With r2SCAN + one-dimensional multiphonon theory with HSE06 coupling, we obtain for P on Si's site next to a vacancy of N in β-Si3N4 (P63/m) (on the N site with 3 Si neighbours at a mean 1.74 Å, net spin 1 μB at charge -1 and 0 μB at charge -2) (remark: one charge is never the lowest (negative U); the carrier changes its orbital on the way; such values missed their lab check badly, and real capture can be far faster) a direct multiphonon capture cross-section at 300 K (electron capture at charge -1) of 1.5e-16 cm².
With PBEsol, we obtain for a kink in the {100}-microfaceted close-packed step (A step) on the (111) surface of Ni (No. 225) (unreconstructed, from the vicinal (659) surface with kinks 8.6 Å apart and terraces 8.1 Å wide, for the Ni atom with 11 neighbours within 2.94 Å) an outward displacement from the bulk site (normal to the vicinal surface) of 0.03 Å, a mean change in its bond lengths from the bulk of -0.3 %, a centre of its occupied d states (relative to the Fermi level) of -2.02 eV and an atomic magnetic moment of 0.65 μB.
Calculations on a single layer of SnS-type SnGeSeTe with Ge and Te in the upper sublayer and Sn and Se in the lower sublayer (relaxed from a polar start) with r2SCAN+rVV10 (remark: not checked against measurements) yield a valence band maximum relative to the vacuum above (at 0.80 of the way from Γ to X) of -4.576 eV and a conduction band minimum relative to the vacuum above (at 0.11 of the way from Y to S) of -3.588 eV.
Calculations on a C atom (in C4H11NSi; bonded to 3 H and C; 1.7 Å above the adsorbate-free surface's top heavy atom) of reacted SiH3(NEt2) (split into C4H11NSi (on O and Ru) and 2 × H (on Ru)) on Ru(0001)-p(2×2)-O (θ = 1/4, hcp sites) (coverage 0.99 per nm²) with r2SCAN on r2SCAN+rVV10 geometries (remark: other products may be lower) yield a Bader charge of C (ground state) of 0.08 e, a Bader charge of C (with the core hole, counting its charge) of -1.10 e and an adsorbate's gain of Bader electrons with the core hole (which overstates the charge transfer) of 0.45.
With ωB97X-D3(BJ), we obtain for the oxo-transfer reaction RuCl2(CO)2 + N2O → RuOCl2(CO)2 + N2 in the gas phase (remark: spin-contaminated; a ground state's spin is unsure) a reaction entropy at 298 K and 1 bar of 2.4 J/(mol K) and a zero-point contribution to the reaction enthalpy of -9.4 kJ/mol.
With r2SCAN, we obtain for a defect pair of substitutional strontium on the hafnium site and substitutional niobium on the hafnium site in monoclinic HfO2 (No. 14) (in its lowest form at each charge) (remark: the pair may not be bound; not checked against measurements) a transition level above valence band (-2/-3) of 4.29 eV, a pressure coefficient of the transition level's height above the valence band (-2/-3) of 35 meV/GPa and a pressure coefficient of the transition level's depth below the conduction band (-2/-3) of -30 meV/GPa.
With PBEsol ΔSCF on r2SCAN+rVV10 geometries, we obtain for a C atom (bonded to H and 2 C; one of 2 alike) of intact adsorbed ScCp3 on clean Cu(111) (coverage 1.14 per nm²) (remark: not checked against measurements; partly dissociated, with a bond stretched by over 18%) a core-level C 1s binding-energy shift (relative to C bonded to H, 2 C and Sc in gaseous ScCp3, after adding the adsorbate-free surface's work function) of -0.56 eV.
With harmonic transition-state theory on optB88-vdW//rev-vdW-DF2, we obtain for the reaction IrH(PF3)4* → IrH(PF3)3* + PF3* on Ir(111) precovered with 5.0 O per nm² (1.61 nm² cell) (remark: the same calculation in rev-vdW-DF2 missed its lab check on clean surfaces' barriers; the saddle is mainly another motion than the bond's breaking; may be too fast, as any rise to the separated fragments isn't counted) a log10 of the forward rate constant in s⁻¹ (200 °C) of 2.0, a log10 of the forward rate constant in s⁻¹ (300 °C) of 3.6 and a log10 of the forward rate constant in s⁻¹ (400 °C) of 4.8.